DFT results

When rhombohedral Zr3Co4Zn (R-3m, rhombohedral) is calculated with MACE-MPA-0 (machine-learned potential), the elastic constant C44 is 43.14 GPa, the Poisson's ratio (Hill average) is 0.345, the longitudinal speed of sound in a polycrystal is 5.136 km/s, the transverse speed of sound in a polycrystal is 2.500 km/s and the elastic Debye temperature is 339.0 K. We ran EAM (force field) on tetragonal Ag5AuCu2 (I4/mmm, tetragonal) and found that its elastic constant C44 is 58.39 GPa, its Poisson's ratio (Hill average) is 0.353, its longitudinal speed of sound in a polycrystal is 3.938 km/s, its transverse speed of sound in a polycrystal is 1.879 km/s and its elastic Debye temperature is 250.3 K. When BaAgZnGa2 (I-4m2) is calculated with PET-MAD-S 1.6 (machine-learned potential), the elastic constant C44 is 30.98 GPa, the Poisson's ratio (Hill average) is 0.297, the longitudinal speed of sound in a polycrystal is 3.594 km/s, the transverse speed of sound in a polycrystal is 1.931 km/s and the elastic Debye temperature is 227.3 K. We ran PET-MAD-S 1.6 (machine-learned potential) on trigonal WSi5C6 (P3m1, trigonal) and found that its elastic constant C44 is 121.4 GPa, its Poisson's ratio (Hill average) is 0.221, its longitudinal speed of sound in a polycrystal is 9.000 km/s, its transverse speed of sound in a polycrystal is 5.386 km/s and its elastic Debye temperature is 805.0 K.